According to r²SCAN, MgPdAu₆ (I4/mmm, No. 139) has a N(E) within ~0.2 eV of EF of 0.290 states/eV per atom.
At the r²SCAN level, MgZnYSi2 (Pmmm) shows a N(E) within ~0.4 eV of EF of 0.296 states/eV per atom and a maximum phonon frequency at Γ (simulation cell) of 466.4 cm^-1.
At the HSE06 level, CaAuLi (Imm2, No. 44) (at 3 GPa) (remark: without LO-TO splitting) shows a highest phonon wavenumber at q = 0 (without LO–TO splitting) of 389 cm^-1.
At the r2SCANh level, SrCuTeF (P4/nmm, No. 129) (+2.4% uniaxial strain along [100], other dimensions held) shows a computed direct band gap of 2.354 eV.
At the PBEsol level, ScSbS₂ (P1, No. 1) shows a K0 of 40 GPa.
According to PBEsol, ordered Cd₀.₅Mg₀.₅S₀.₂₅Te₀.₅Se₀.₂₅ (Amm2, No. 38) has a lowest zone-centre optic mode frequency (negative when imaginary) of 30.53 cm^-1.
At the PBEsol level, BeHF (I2₁2₁2₁, No. 24) (-1% biaxial strain in the (100) plane) shows an elastic strain energy of 0.413 meV atom⁻¹ and a mean in-plane stress σ∥ (positive = tensile) of -0.637 GPa.
According to HSE06, PbGe₈C (R3m, No. 160) has a volume per atom of 22.3 A^3/atom.
At the r²SCAN level, In2Ga2S2TeSe (Pm) (remark: doubtful: it relaxed to a cell whose proportions differ from the given one's by over 8%) shows a directionally averaged hole effective mass (harmonic mean) of 0.663 m_0.
At the LDA level, YPt2Zn3 (Imm2) (on the lattice of YPt2Au3) shows a N(E) within ~0.2 eV of EF of 0.402 states/eV per atom.
According to r2SCAN+rVV10, ordered Ga₀.₅Al₁.₅Se₀.₅Te₂.₅ (Pm, No. 6) (on the lattice of GaSb3SeTe5) (remark: without LO-TO splitting) has a highest phonon wavenumber at q = 0 (without LO–TO splitting) of 410 cm^-1.
According to HSEsol, TiCuGeSi (P4/nmm) has a N(E) within ~0.2 eV of EF of 0.402 states/eV per atom.
According to SG4, Sr4ZnMg (P4/mmm) has a heat of formation of -0.05 eV/atom.
According to DD-r2SCANH, Ga₂AlBSb₄ (I4̄2m, No. 121) has a computed energy band gap of 0.98 eV.
According to PBEsol, Ba₃MoO₆ (C2/m, No. 12) (+1.5% biaxial strain in the (001) plane, other dimensions held) has an ε(0) of 52.8.
At the LDA level, TiNbPt₆ (P4/mmm, No. 123) shows a N(E) within ~0.2 eV of EF of 1.137 states/eV per atom.
At the PBEsol+D3(BJ) level, ordered CsK₀.₅Rb₀.₅S (P4̄m2, No. 115) shows a heat of formation of -1.18 eV/atom.
At the PBEsol level, Rb₂SeCl₄IBr (I4mm, No. 107) shows a direction-averaged optical dielectric constant of 4.299 and a polarization-averaged long-wavelength refractive index of 2.073.
According to r2SCAN+D3(BJ)-ATM, KRhTe₂ (P3̄m1, No. 164) has a conduction-band effective mass of 0.28 m_0.
At the r2SCAN+D3(BJ) level, SiS2F5 (C2/m) shows a volumetric mass density of 2.736 g/cm3, a mean nearest-neighbour distance of 1.779 Å, a unit-cell edge length a of 12.40 Å, a unit-cell edge length b of 3.392 Å, a unit-cell edge length c of 5.410 Å and a β angle of the conventional unit cell of 93.28 deg.
According to PBEsol, TaCoSi (F4̄3m, No. 216) has a heat of formation of -0.69 eV/atom.
At the rVV10 level, In₂BNP₂ (Cm, No. 8) (on the lattice of Ga2BNP2) shows a N(E) within ~0.2 eV of EF of 0.053 states/eV per atom.
At the HSE06 level, NbPt₃ (P6₃/mmc, No. 194) (on the lattice of NbIr3) shows a N(E) within ~0.2 eV of EF of 0.412 states/eV per atom.
According to LDA, Mg₂YLu₂In (P3m1, No. 156) has a heat of formation of -0.23 eV/atom.
According to AM05, PdAlO₂ (P6₃/mmc, No. 194) (on the lattice of PdGaO2) has a N(E) within ~0.2 eV of EF of 0.142 states/eV per atom.
According to optB88-vdW, Y₄CNO₂ (I4/mmm, No. 139) (on the lattice of Sc4CNO2) has a N(E) within ~0.2 eV of EF of 0.183 states/eV per atom.
According to SevenNet-0 (machine-learned potential), NiSnIn (Imma, No. 74) has a volume per atom of 20.4 A^3/atom.
At the PBEsol level, Y₂RuAl (P4/mmm, No. 123) (remark: without LO-TO splitting) shows a highest phonon wavenumber at q = 0 (without LO–TO splitting) of 237 cm^-1.
At the SevenNet-l3i5 (machine-learned potential) level, Cs3RbAu2P2 (Pm) (remark: without LO-TO splitting) shows a highest phonon wavenumber at q = 0 (without LO–TO splitting) of 290 cm^-1.
At the HSE06 level, CoBi₂O₆ (P3̄1m, No. 162) shows a largest on-site spin moment of 2.756 Bohr magnetons.
According to r2SCAN+D3(BJ)-ATM, TaIr₃Al₂ (P4/mmm, No. 123) has a volume per atom of 14.1 A^3/atom.
According to HISS+SOC, HfZr₄Zn (P4/mmm, No. 123) has a computed energy band gap of 0.00 eV.